First-principles data

* ZnSi0.75Ge0.25As2 (space group I-42d, tetragonal), configurationally random alloy: r2SCAN E_form -0.3 eV/atom
* CsHg2F7 (space group Cmmm, orthorhombic): r²SCAN+rVV10 E_form -1.7 eV/atom